DFT results

With transition-state theory on optB88-vdW//r2SCAN+rVV10, we obtain for the reaction RuO4 → RuO3* + O* at a full inhibitor layer of (dimethylamino)trimethylsilane (bound by SiMe3(NMe2) → SiC5H14N* + ½ H2; 1.9 per nm²), less one molecule per cell, on clean Ru(0001) surface (1.57 nm² supercell, gas pressure 10 Pa) (remark: not checked against measurements; an unconfirmed saddle; its electronic state is in doubt; with estimated vibrations) a log10 of the net rate per site in s⁻¹ at 150 °C, ignoring competing reactions of 4.3, a log10 of the net rate per site in s⁻¹ at 250 °C, ignoring competing reactions of 4.3 and a log10 of the net rate per site in s⁻¹ at 350 °C, ignoring competing reactions of 4.2. With a collision-limit estimate on ωB97M-V//PBE0-D3(BJ), we obtain for the gas-phase reaction InEt2(hmds) → InEt(hmds) + Et (hmds: bis(trimethylsilyl)amido) (remark: not checked against measurements) an upper-limit estimate of log10(k_∞ / s⁻¹) at T = 200 °C of -6.8, an upper-limit estimate of log10(k_∞ / s⁻¹) at T = 300 °C of -2.0 and an upper-limit estimate of log10(k_∞ / s⁻¹) at T = 400 °C of 1.3.